DFT results

DFT-r2SCAN run on MoCr3Al2C2 in P3m1 finished: density ρ = 5.951 g/cc, average nearest-neighbour interatomic distance = 2.149 Å, lattice parameter along the a axis = 2.875 Å, cell length c = 12.86 Å, mean distance d_avg of the 3 nearest atoms from the Mo site = 2.106 Å
DFT-r2SCAN run on CsK4LiBi2 in P3m1 finished: density ρ = 3.352 g/cc, average nearest-neighbour interatomic distance = 3.398 Å, lattice parameter along the a axis = 6.168 Å, cell length c = 10.74 Å, mean first-shell distance ⟨R⟩ for the K site = 3.838 Å